r2SCAN+rVV10 gives GaEt3 adsorbed on bare Rh(111) (coverage 1.01 per nm², reacted: split into GaC2H5 (on Rh) and 2 × C2H5 (on Rh), 2 Ga-C bonds opened) (remark: this method missed its lab check; other products may be lower) a reactive adsorption energy from the gas (negative if exothermic) of -3.44 eV.